{"compound": "GaAl3P4", "space_group": "P-43m", "system": "interstitial Mg, an ordered alloy, with the pure elements as reservoirs", "method": "rev-vdW-DF2 with HSE06 band edges", "remark": "a lower state may be missing; not checked against measurements", "formation energy with the Fermi level at midgap [eV]": 1.31, "thermodynamically stable charge state at EF = E_VBM + Eg/2 [e]": 2}
{"compound": "zinc-blende CdS", "space_group": "F-43m", "system": "Te on S's site, with the pure elements as reservoirs", "method": "rev-vdW-DF2 with HSE06 band edges", "remark": "not checked against measurements", "formation energy with the Fermi level at midgap [eV]": 0.82, "thermodynamically stable charge state at EF = E_VBM + Eg/2 [e]": 0.00}
{"compound": "ferroelectric LiNbO3", "system": "Ag incorporated on the Li sublattice (AgLi), using elemental reference phases for the atomic chemical potentials", "method": "r²SCAN with HSE06 band edges", "remark": "not checked against measurements", "formation energy with the Fermi level at midgap [eV]": 4.21, "thermodynamically stable charge state at EF = E_VBM + Eg/2 [e]": 0.00}
{"compound": "zircon-type HfSiO4", "system": "W incorporated on the Si sublattice (WSi), using elemental reference phases for the atomic chemical potentials", "method": "r²SCAN with HSE06 band edges", "remark": "not checked against measurements", "formation energy with the Fermi level at midgap [eV]": 5.55, "thermodynamically stable charge state at EF = E_VBM + Eg/2 [e]": 1}
{"compound": "luzonite Ga0.75Al0.25As", "system": "Pt incorporated on the Ga sublattice (PtGa), atomically ordered alloy, each species in equilibrium with its pure elemental phase", "method": "HSE06", "remark": "a hybrid suits this metal reservoir poorly; not checked against measurements", "formation energy with the Fermi level at midgap [eV]": 1.94, "thermodynamically stable charge state at EF = E_VBM + Eg/2 [e]": -1, "defect formation energy at the valence band maximum (q = +1) [eV]": 1.68, "defect formation energy at the valence band maximum (q = 0) [eV]": 1.97, "defect formation energy at the valence band maximum (q = -1) [eV]": 2.77, "defect formation energy at the valence band maximum (q = -2) [eV]": 4.07}
{"compound": "ordered Ga0.875Al0.125As", "space_group": "F-43m, No. 216", "system": "H interstitial (H_i), atomically ordered alloy, each species in equilibrium with its pure elemental phase", "method": "r²SCAN with HSE06 band edges", "remark": "a lower state may be missing; not checked against measurements", "formation energy with the Fermi level at midgap [eV]": 1.41, "thermodynamically stable charge state at EF = E_VBM + Eg/2 [e]": 1}
{"compound": "ordered AlSb0.5As0.5", "space_group": "P-4m2, No. 115", "system": "Ni incorporated on the Al sublattice (NiAl), atomically ordered alloy, each species in equilibrium with its pure elemental phase", "method": "rev-vdW-DF2 with HSE06 band edges", "remark": "not checked against measurements", "formation energy with the Fermi level at midgap [eV]": 1.72, "thermodynamically stable charge state at EF = E_VBM + Eg/2 [e]": 0.00}
{"compound": "ordered Mg0.5Zn0.5Se", "space_group": "P-4m2, No. 115", "system": "Co incorporated on the Zn sublattice (CoZn), atomically ordered alloy, each species in equilibrium with its pure elemental phase", "method": "rev-vdW-DF2 with HSE06 band edges", "remark": "not checked against measurements", "formation energy with the Fermi level at midgap [eV]": 1.74, "thermodynamically stable charge state at EF = E_VBM + Eg/2 [e]": 0.00}
{"compound": "MgAl2O4 spinel", "space_group": "Fd-3m", "system": "interstitial Si, with the pure elements as reservoirs", "method": "HSE06", "remark": "a lower state may be missing; the guest may have taken a host atom's site; not checked against measurements", "formation energy with the Fermi level at midgap [eV]": 4.30, "thermodynamically stable charge state at EF = E_VBM + Eg/2 [e]": 4, "defect formation energy at the valence band maximum (q = +4) [eV]": -10.07}
{"compound": "ordered ZnSe0.25S0.75", "space_group": "P-43m, No. 215", "system": "Ge incorporated on the Se sublattice (GeSe), atomically ordered alloy, each species in equilibrium with its pure elemental phase", "method": "rev-vdW-DF2 with HSE06 band edges", "remark": "not checked against measurements", "formation energy with the Fermi level at midgap [eV]": 3.85, "thermodynamically stable charge state at EF = E_VBM + Eg/2 [e]": 0.00}
{"compound": "cubic ZnS", "system": "Y incorporated on the Zn sublattice (YZn), using elemental reference phases for the atomic chemical potentials", "method": "r²SCAN with HSE06 band edges", "remark": "not checked against measurements", "formation energy with the Fermi level at midgap [eV]": -1.85, "thermodynamically stable charge state at EF = E_VBM + Eg/2 [e]": 1}
{"compound": "ordered In0.125Al0.875N", "space_group": "Cm, No. 8", "system": "Ba incorporated on the In sublattice (BaIn), atomically ordered alloy, each species in equilibrium with its pure elemental phase", "method": "rev-vdW-DF2 with HSE06 band edges", "remark": "not converged with the cell's size; not checked against measurements", "formation energy with the Fermi level at midgap [eV]": 3.49, "thermodynamically stable charge state at EF = E_VBM + Eg/2 [e]": -1}